First-principles data

the reaction CH3O* → CH3* + O* on Ru(10-15) was studied in harmonic transition-state theory on rev-vdW-DF2 (remark: this method missed its lab check on barriers), where its log10 of the forward rate constant in s⁻¹ at 200 °C equals -1.1, its log10 of the forward rate constant in s⁻¹ at 300 °C equals 1.4, its log10 of the forward rate constant in s⁻¹ at 400 °C equals 3.2 and its 300 °C reverse rate constant per site at unit coverages, log10(k/s⁻¹) equals -7.3.
O-vacancy defect in a-In-Ga-Zn-O of metal composition In:Ga:Zn = 3:1:1 (atomic) was studied in DFT-r2SCAN (remark: a learned potential made the glass; probably too shallow; leaves out levels buried in the valence band; some of its traps are shallow in r2SCAN, and may ionise in a larger cell), where its scatter (standard deviation) over sites of the occupied Kohn-Sham defect level, q = 0 equals 0.32 eV.
Vanadium (V, which isn't a vacancy) on Si's site in alpha-quartz SiO2 (P3221) (in its lowest form at each charge) was studied in DD-r2SCAN (remark: not checked against measurements), where its lowest eigenvalue of the elastic dipole tensor in charge state +1, with the Fermi level at the VBM (positive for lattice expansion) equals -0.3 eV, its P2 (principal elastic dipole components ordered P1 ≤ P2 ≤ P3, positive = expansive), q = +1, EF = E_VBM equals 1.1 eV and its P_max(q = +1, EF = E_VBM), largest eigenvalue of the elastic dipole tensor (positive = expansion) equals 1.5 eV.
Within CCSD(T)//PBE0-D3(BJ), the gas-phase reaction Cu(acac)(CNMe) → Cu(acac) + CNMe (CNMe: methyl isocyanide, acac: acetylacetonato) is found to have a bond dissociation energy at 298 K (as an enthalpy) of 174.3 kJ/mol.
A Zn atom (bonded to 4 O; 2.43 Å from the defect) at an O vacancy (charge 0; the missing O was bonded to 1 In, 1 Ga and 2 Zn; nearest metals Ga at 1.7 Å, In at 1.9 Å, Zn at 2.4 Å, Zn at 2.9 Å and Zn at 2.9 Å) in amorphous oxide with a metal composition of In:Ga:Zn = 3:1:2 was studied in LAK on r2SCAN geometries (remark: such values missed their lab check; a learned potential made the glass; includes a lasting rearrangement of the glass), where its ⁶⁷Zn C_Q equals 38.7 MHz.
Within r2SCAN+rVV10, the band of the bend of GeH bonded to three Ge (6 modes per cell) at the reacting site before the step Ge-H* + MoO2Cl2 → Ge-MoO2Cl* + HCl on Ge(100)-(2×1), with one H on each dimer atom (1.3 nm² cell) (remark: not checked against measurements; this method's intensities are noisy on Si and Ge, and weak ones by twofold or more) is found to have an infrared band strength per cell for out-of-plane polarisation of 1.6 km/mol.
HBr on the hydroxylated (001) facet of anatase-phase TiO2 carrying 4.7 terminal OH groups per nm² (coverage 0.78 per nm², reacted: split into Br (unbound) and H (on O), 1 Br-H bond opened) was studied in RPBE-D3//r2SCAN+rVV10 (remark: not checked against measurements; the real surface's reconstruction is left out; other products may be lower), where its reactive adsorption energy from the gas (negative if exothermic) equals -0.53 eV.
A Mo atom (in F5Mo; bonded to 5 F, and to Al of the surface) of the adsorbed product of the step MoF6 → MoF5* + F* on pristine aluminum (111) substrate (adsorbed at a surface density of 0.91 × 10¹⁴ per cm²) was studied in r2SCAN ΔSCF on r2SCAN+rVV10 geometries (remark: not checked against measurements; the product may have lower forms; about the mean of a spin-split line; less sure for a transition metal in a compound), where its Mo 3d5/2 binding energy shift relative to Mo bonded to 6 F in gas-phase MoF6, with the work function of the adsorbate-free surface added equals -10.50 eV, its initial-state Mo 3d5/2 CLS vs Mo bonded to 6 F in MoF6(g), after adding Φ of the adsorbate-free surface equals -6.40 eV and its relaxation contribution to the Mo 3d5/2 chemical shift relative to Mo bonded to 6 F in the free MoF6 molecule, after addition of the adsorbate-free substrate's work function equals -4.10 eV.